Computed values

When p-type conduction in ilmenite-type TiSnO3 (R-3) is calculated with HSE06 + SOC, the thermoelectric power (TEP) at 900 K with doping of 1e+18 per cubic centimetre is 532 μV/K, the thermoelectric power (TEP) at 900 K with doping of 1e+19 per cubic centimetre is 336 μV/K and the thermoelectric power (TEP) at 900 K with doping of 1e+20 per cubic centimetre is 155 μV/K.

We ran PBEsol on HSE06 bands on p-type conduction in orthorhombic GeS (Pnma) and found that its total DOS mass md* at room temperature is 1.2 mₑ, its effective DOS N_eff (T = 300 K) is 3.1 ×10¹⁹ per cm³, its modeled Seebeck coefficient at a carrier concentration of 1 × 10¹⁸ cm⁻³ and 300 K is 470 μV/K, its modeled maximum power factor at room temperature is 2.5 μW/(cm K²), its high-frequency dielectric constant is 10.8 and its static dielectric constant is 18.7.

We ran HSE06 on Y4OsBr4 (yttrium osmium bromide) (C2/c) and found that its high-frequency dielectric constant is 7.07, its optical index n is 2.66, its birefringence is 0.416, its normal-incidence reflectance below the band gap is 0.206 and its electronic contribution to the polarizability is 40.7 Å³ per formula unit.

When Co3MnO8 (cobalt manganese oxide) (R-3m) (T = 600 K) is calculated with r2SCAN+U+rVV10, the lattice thermal conductivity along the a axis within a single 100 nm grain is 44 W/m·K, the intragranular κ_lat along the b axis (grain size 100 nm) is 44 W/m·K and the c-axis κph within one 100 nm crystallite is 1.4 W/m·K.

We ran r2SCAN+U on ganomalite (Ca5Pb9MnSi9O33) (remark: without LO-TO splitting) and found that its highest Γ-point phonon frequency is 1070 1/cm.

We ran r2SCAN on CuZnPdO4 (copper zinc palladium oxide) (Imma) (T = 300 K) and found that its lattice thermal conductivity along the a axis within a single 100 nm grain is 10 W/m·K, its intragranular κ_lat along the b axis (grain size 100 nm) is 15 W/m·K and its c-axis κph within one 100 nm crystallite is 7.4 W/m·K.

We ran r2SCAN on LiScP2O7 (P21) (T = 600 K) and found that its κph is 1.9 W/m·K, its isotopically pure lattice thermal conductivity is 1.9 W/m·K, its lattice thermal conductivity κL for 100 nm grains is 1.7 W/m·K, its thermal diffusivity due to phonons is 0.67 mm²/s, its volumetric specific heat at constant volume is 2.83 MJ/(m³ K) and its anharmonic linewidth/frequency (heat-capacity-weighted, %) is 5.4.

We ran r2SCAN+rVV10 on Ba2SnSb2 (barium tin antimonide) (Cmc21) (T = 600 K) and found that its median mean free path (MFP) of heat-conducting phonons is 9.2 nm, its thermal-conductivity-weighted median phonon group velocity is 1.5 km/s and its median relaxation time τ of the heat carriers is 6.1 ps.

We ran r2SCAN + SOC on PbZrO4 (lead zirconium oxide) (I41md) and found that its σa/τ (undoped, 900 K) is 0.0016 ×10¹⁸ per Ω m s and its intrinsic σ/τ along c at 900 K is 0.0019 ×10¹⁸ per Ω m s.

When Sr4LaMn5O13 (strontium lanthanum manganese oxide) (Pm) is calculated with r2SCAN+U and HSE06, the maximum TSM electromechanical coupling k² is 0.1 %, the maximum effective transverse piezoelectric coefficient e31,f is 0.14 C/m2 and the maximum piezoelectric energy-harvesting figure of merit (FOM) is 0.11 GPa.

When HoP (holmium phosphide) (Fm-3m) is calculated with HSE06, the intrinsic carrier concentration at room temperature is 2.4e+20 per cm³, the intrinsic carrier concentration at 600 K is 2.5e+20 per cm³ and the intrinsic carrier concentration at 900 K is 2.7e+20 per cm³.

We ran r2SCAN on Sc2VO4(AsO4) (I-4m2) and found that its maximum longitudinal piezoelectric coefficient e33* is 0.03 C/m2, its largest longitudinal piezoelectric modulus d is 0.3 pC/N, its largest shear piezoelectric strain coefficient is 3.3 pC/N, its abs(dh) is 0.0 pC/N, its highest longitudinal piezoelectric coefficient g is 2.3 mV m/N and its highest thickness coupling coefficient k_t² is 0.0 %.

We ran r2SCAN on LuInO3 (lutetium indium oxide) (P63cm) (T = 300 K) and found that its phononic part of the thermal conductivity for heat flow along the crystallographic a axis is 8.8 W/m·K, its LTC along the b-axis is 8.8 W/m·K and its κph ∥ c is 11 W/m·K.

We ran r2SCAN + SOC on electron carriers in Ca4Bi6O13 (calcium bismuth oxide) (Amm2) and found that its thermoelectric power (TEP) at 600 K with doping of 1e+18 per cubic centimetre is -605 μV/K, its thermoelectric power (TEP) at 600 K with doping of 1e+19 per cubic centimetre is -407 μV/K, its thermoelectric power (TEP) at 600 K with doping of 1e+20 per cubic centimetre is -209 μV/K and its thermoelectric power (TEP) at 600 K with doping of 1e+21 per cubic centimetre is -40 μV/K.

We ran r2SCAN on CeHf7O16 (cerium hafnium oxide) (P-1) and found that its band center of the strongest IR absorption is 305 1/cm, its maximum IR mode intensity is 5185 km/mol, its total integrated IR intensity is 26084 km/mol and its highest LO frequency of the IR-active modes is 780 1/cm.

We ran r2SCAN on wurtzite-stannite Cu2CdGeS4 (Pmn21) and found that its dω_max/dP is 7.0 cm-1/GPa, its mode Grüneisen parameter γ of the highest optical phonon is 1.38, its minimum of −∂ln ωi/∂ln V over modes with ωi ≥ 50 cm-1 is -1.1 and its K is 76 GPa.